The complex formed by a Na interstitial defect and a Zr dopant on a Si site ($\mathrm{Na_{i}}$–$\mathrm{Zr_{Si}}$) in α-quartz SiO$_{2}$ (charge 0, spin 1/2, about C1 symmetry, nucleus: Zr with 4 O at 1.97 to 2.06 Å, part of the defect and with the most spin) was studied in r2SCAN on HSE06 geometries (remark: this charge is never the stable one), where its net spin on the atom (in its Voronoi cell) equals 0.650 electrons.
The complex formed by a S dopant on a C site and a B dopant on a Si site ($\mathrm{S_{C}}$–$\mathrm{B_{Si}}$) in 4H-SiC (4H polytype, charge 0, spin 1/2, on the hexagonal site of C and the hexagonal site of Si, about Cs symmetry, nucleus: Si with 4 C at 1.88 to 1.89 Å, 3.1 Å from the atom with the most spin, mean of 2 alike) was studied in HSE06 (remark: the cell is far too small for this state; sensitive to the k-mesh), where its net spin on the atom (in its Voronoi cell) equals 0.017 electrons, its net s spin on the atom (in its PAW sphere) equals 0.003 electrons, its net p spin on the atom (in its PAW sphere) equals 0.004 electrons and its net d spin on the atom (in its PAW sphere) equals 0.002 electrons.